DFT results

| Crystal | Symmetry | Method | Hole conductivity effective mass (directional harmonic mean) [m_0] |
|---|---|---|---|
| KCuSiC | P4mm | MS2 | 0.835 |